First-principles data

polar orthorhombic (Pca21) Hf0.75Zr0.25O2 with Ge on 6.25% of the cation sites, stress-free, one quasi-random Hf23Zr7Ge2O64 cell, single domain, axis 1 the long one and 3 along the polarization as counted from fluorite by r²SCAN (remark: not checked against measurements) -> elastic constant C44 86 GPa, elastic constant C55 55 GPa, elastic constant C66 104 GPa
HfZrO4 [Pc], N on O's site next to Y on Zr's site, polar orthorhombic phase, Hf and Zr in alternate (001) planes, charge +1, at a 3-fold site of O, C1 symmetry, local vibrational mode: the only one, mainly a stretch of O-N by HSE06 at r²SCAN's lattice (remark: its lab check passed, but had no case like this) -> harmonic wavenumber 1148 cm-1
P at the Σ9 (114)[1-10] symmetric tilt grain boundary in fcc Cu, one solute atom per 1.08 nm² by r²SCAN (remark: only its sign was checked against measurements; the fracture surfaces are metastable) -> Rice-Wang change in the work of separation per solute atom (negative if embrittling) (solute at its most stable site on either fracture surface) -0.88 eV, change in the work of separation per area (solute at its most stable site on either fracture surface) -0.13 J/m²
In-Zn-O in the amorphous phase (In:Zn at. ratio 1:2), O atom (bonded to 1 In and 3 Zn; 3.24 Å from the defect) at an O vacancy holding one H (charge +1; as H on metal; the missing O was bonded to 4 Zn; nearest metals Zn at 1.9 Å, Zn at 1.9 Å, Zn at 2.4 Å, Zn at 3.1 Å and Zn at 3.2 Å) by HSE06 on r²SCAN geometries (remark: such values missed their lab check; a learned potential made the glass) -> quadrupole coupling C_Q of ¹⁷O 3.36 MHz
A-type La2O3, Ni-on-La substitution, charge +1, spin 2, about Cs symmetry, nucleus: O with 5 La at 2.67 to 2.81 Å and 4 O at 2.96 to 3.03 Å, 3.34 Å from the atom with the most spin by r²SCAN on HSE06 geometries (remark: a lower, rearranged state exists) -> quadrupole coupling eQVzz/h of ¹⁷O -13.1 MHz, net spin on the atom (in its Voronoi cell) 0.743 electrons
O_i at the 52.2° Σ75 (3 -4 0)/(2 -11 10) asymmetric GB in NiAl (CsCl type), site ranked 100 of 141 from the most stable by a learned potential, 0.81 solute atoms per nm² by r²SCAN (remark: not checked against measurements; counted from an added atom in the bulk, though it's lower there on a host's site; may depend on the cell's size) -> segregation energy from an interstitial site in bulk NiAl (negative if bound) -0.34 eV
zinc-blende GaAs [F-43m], Se on As's site next to a vacancy of Ga, in its lowest form at each charge by HSE06 -> transition level above the valence band top at a hydrostatic volume change of -1.5% (-1/-2) 0.491 eV, transition level above the valence band top at a hydrostatic volume change of +1.5% (-1/-2) 0.514 eV, transition level above the valence band top at +2% biaxial strain in the (001) plane in the most favourable orientation (-1/-2) 0.415 eV, transition level above the valence band top at -1% strain under uniaxial stress along [110] in the most favourable orientation (-1/-2) 0.473 eV, transition level above the valence band top at +1% strain under uniaxial stress along [110] in the most favourable orientation (-1/-2) 0.487 eV
β-Si3N4(0001) with respective NH2 and NH surface densities of 6.0 and 6.0 nm⁻², reaction N-H* + N-Si(NH2)3* → (N)2Si(NH2)2* + NH3 (condensation; following N-H* + SiCl4 → N-SiCl3* + HCl and then N-SiCl3* + NH3 → N-SiCl2(NH2)* + HCl and then N-SiCl2(NH2)* + NH3 → N-SiCl(NH2)2* + HCl and then N-SiCl(NH2)2* + NH3 → N-Si(NH2)3* + HCl; the grafted Si is bonded to one NH of the surface), 1.50 nm² cell by HSE06-D3(BJ)//r²SCAN+rVV10 with a ωB97M-V cluster correction (remark: not checked against measurements; includes a rearrangement after desorption; the by-product is still bonded) -> desorption energy of the gaseous product -1.22 eV
Ta4N3 [#139], H interstitial, most stable site, H next to 6 Ta, H taken from H2 gas by RPBE on rescaled r²SCAN geometries (remark: not checked against measurements) -> solution energy (without zero-point energy) 0.06 eV, solution energy (with zero-point energy from r2SCAN) 0.06 eV
an extra Cl atom in amorphous Ta50N32O18, mean over cells, without zero-point energy by r²SCAN (remark: not checked against measurements; a cell of the glass isn't fully settled; the settled glass's own saddles weren't calculated, which makes the barrier unsure; a most stable site has a host atom moved to another place, and a lower one may have been missed; an unconverged hop may be higher; leaves out a cell with no converged saddle; for H in metallic glasses such barriers are mostly above the measured ones; a learned potential made the glass) -> activation energy of diffusion 5.10 eV
initially bare monoclinic HfO2(-111), then modified (O replaced by 2 F: 3.1 per nm²), recoil ejection of HfF from the surface, kick along the outward normal to the group HfF as a whole with ligands that it shared with its neighbours, which has 4 Hf-O, 2 Hf-F and 1 F-Hf bonds to the surface and whose Hf lies 1.78 Å below the highest atom, 1.31 nm² cell at 0 K by r²SCAN (remark: not checked against measurements) -> frozen-atom removal energy (to take neutral HfF far away with every atom frozen) 21.93 eV
WN [#221], Os interstitial migration by optB86b-vdW on r²SCAN geometries (remark: not checked against measurements; a lower, disordered structure isn't counted; a lower resting form isn't counted; a lower path may be missing) -> migration barrier (in all three dimensions) 5.05 eV, solution energy at the highest saddle (against bulk Os) 7.24 eV, migration barrier as a true interstitial, never resting on a host atom's site 7.37 eV